First-principles data

According to PET-MAD-S 1.6+D3(BJ) (machine-learned potential), Na2PdAs2 (sodium palladium arsenide) in Cmcm, No. 63 has a bulk modulus of 31 GPa.